Compound  System  Functional  Remark  Result
hydroxylated α-Al$_{2}$O$_{3}$(0001) surface with 15.3 bridging OH groups per nm²  surface O atom (bonded to H and 2 Al, and to Hf of the adsorbate; donating 2 H bonds to O; 0.1 Å above the adsorbate-free surface's top heavy atom) beside the adsorbed product of the step O-H* + HfBr4 → O-HfBr3* + HBr, at a coverage of 0.73/nm²  r2SCAN+rVV10  the product may have lower forms  O-H bond distance 0.98 Å; shortest O–Al bond length 1.86 Å; length of the longest oxygen–aluminum bond 2.09 Å; bond length between surface O and adsorbate Hf 2.24 Å; shortest donated H···O hydrogen-bond length 2.00 Å
gaseous Be(OH)2  name: dihydroxoberyllium  CCSD(T)//ωB97X-D3(BJ)  not checked against measurements  vertical ionization potential 12.19 eV; first adiabatic ionization energy 11.60 eV
the reaction NH3* + Cl* → NH2* + HCl* on Al-terminated θ-CuAl2(001)  -  rev-vdW-DF2  this method missed its lab check; a lower minimum lies just before the saddle  energy barrier measured from the isolated adsorbed reactants 1.63 eV
pristine RuAl (110) facet  C atom (in C6H18N3Sn; bonded to 3 H and N; C-N 1.47 Å) of reacted Sn(NMe2)4 (split into C6H18N3Sn (on Al and Ru) and C2H6N (on Al and Ru)), at a coverage of 1.00/nm²  PBEsol ΔSCF on r2SCAN+rVV10 geometries  not checked against measurements; other products may be lower  C 1s core-level shift (CLS) from C bonded to 3 H and one N in the isolated Sn(NMe2)4 molecule, aligned to the vacuum level by adding the adsorbate-free slab's work function -1.01 eV
the second intermediate in the aqueous cleavage of the Si-F bond of Si(OSiH3)2(OH)-F (a cluster model of fluorinated SiO2) by water  3 further explicit waters, in pure water, associative path; at this point: adduct  B3LYP-D4/C-PCM  -  Si–F distance to the leaving group 1.746 Å
HfO$_{2}$/SiO$_{2}$ gate stack on Si$_{0.75}$Ge$_{0.25}$(001) biaxially strained to Si  Si atom (bonded to 3 Si at 2.36 to 2.38 Å and 1 Ge at 2.43 Å; 5.6 Å from the defect's centre; 1.8 Å into the Si0.75Ge0.25 from the Si0.75Ge0.25/SiO2 interface at the channel's upper face) at interstitial H (charge -1; 1.4 Å into the amorphous SiO2 from the Si0.75Ge0.25/SiO2 interface at the channel's upper face) in a stack  r2SCAN ΔSCF on HSE06 geometries  atoms' shifts narrowly missed their lab check; one small model of the interface; the alloy is an ordered stand-in; the frozen core made Si's shifts 12% too large in test molecules  Si 2p core-level shift relative to the same atom in the defect-free structure -0.28 eV
gas-phase ion-pair formation e⁻ + BH2(OiPr) → BH(OiPr)⁺ + H⁻ + e⁻  -  B2GP-PLYP-D3(BJ)//ωB97X-D3(BJ)  not checked against measurements  thermochemical onset at 0 K 9.75 eV
adlayer of Cp on Ru(10$\bar{1}$5)  supercell area of 1.69 nm²  optB88-vdW//rev-vdW-DF2  not checked against measurements  average formation energy per adsorbate with respect to CH$_{4}$ and H$_{2}$ gases, 0.6 adsorbates/nm² 3.39 eV; average formation energy per adsorbate with respect to CH$_{4}$ and H$_{2}$ gases, 1.2 adsorbates/nm² 3.49 eV; average formation energy per adsorbate with respect to CH$_{4}$ and H$_{2}$ gases, 1.8 adsorbates/nm² 3.53 eV; average formation energy per adsorbate with respect to CH$_{4}$ and H$_{2}$ gases, 2.4 adsorbates/nm² 3.55 eV; average formation energy per adsorbate with respect to CH$_{4}$ and H$_{2}$ gases, 3.0 adsorbates/nm² 3.86 eV; average formation energy per adsorbate with respect to CH$_{4}$ and H$_{2}$ gases, 3.5 adsorbates/nm² 4.20 eV